Simulation summary

Calculations on Re at the Σ13 (431)[$\bar{1}$11] STGB in bcc Mo (A = 1.01 nm² per solute) with r²SCAN (remark: not checked against measurements) yield a free-surface segregation energy, ΔE$_{seg}$^FS, relative to substitutional solute in bulk Mo, for the lowest-energy site on either fracture surface (negative = segregation favored) of -0.11 eV.